{"compound": "ReCoIr6", "space_group": "P4/nmm, #129", "method": "r2SCAN", "E_f [eV/atom]": -0.07}
{"compound": "BaY(BO3)(CO3)", "space_group": "P21/m, #11", "method": "r2SCAN", "E_f [eV/atom]": -2.89}
{"compound": "Ti5InC4", "space_group": "R3m, #160", "method": "r2SCAN", "E_f [eV/atom]": -0.80}
{"compound": "TiTaO4", "space_group": "Cmmm, #65", "method": "PBE", "E_f [eV/atom]": -2.84}